the reaction Ru(tmm)(CO)3* → Ru(CH2C(CH)CH2)(CO)3* + H* on Ru(0001) precovered with 3.8 NH per nm² (1.59 nm² cell, tmm: trimethylenemethane) was studied in r2SCAN+rVV10//rev-vdW-DF2 (remark: the same calculation in rev-vdW-DF2 missed its lab check on clean surfaces' barriers), where its energy of the activated complex relative to the reactant in the gas phase equals -3.00 eV and its transition-state destabilisation relative to the clean surface, both energies referenced to the gas (positive = less stable) equals 0.61 eV.
SiH2Cl2* → SiH2Cl* + Cl* on Rh(111) was studied in rev-vdW-DF2 (remark: this method missed its lab check; it probably has a faster way to split; only an estimate, as no saddle converged; a reactant or product has no intact minimum), where its energy of the activated complex relative to the reactant in the gas phase equals -0.42 eV.
BH2I* → BHI* + H* on Mo(111) was studied in RPBE//rev-vdW-DF2 (remark: the path may rise further; only an estimate, as no saddle converged; a reactant or product has no intact minimum; further bonds break past the saddle), where its energy of the activated complex relative to the reactant in the gas phase equals -0.12 eV.
Within optB88-vdW//rev-vdW-DF2, decomposition of surface-bound SiH3OC(CH3)(CHC(CH3)(O)) to adsorbed acetylacetonate and adsorbed SiH3 on iridium (111) (acac: acetylacetonate) (remark: the same calculation in rev-vdW-DF2 missed its lab check; the path may rise further; the barrier may be far too high, as the path may not begin at the reactant's lowest pose; it probably has a faster way to split; only an estimate, as no saddle converged; further bonds break past the saddle) is found to have an energy of the activated complex relative to the reactant in the gas phase of -1.01 eV.